First-principles data

- amorphous InGaZnO4 with a low mass density of 5.53 g cm⁻³, O atom (bonded to 2 Ga and 1 Zn; 3.97 Å from the defect) at an O vacancy (charge +2; the missing O was bonded to 2 In and 1 Ga; nearest metals In at 2.2 Å, Ga at 2.3 Å, In at 2.4 Å, In at 3.3 Å and Ga at 3.6 Å): LAK on r2SCAN geometries (remark: such values missed their lab check; a learned potential made the glass) ¹⁷O C_Q 5.46 MHz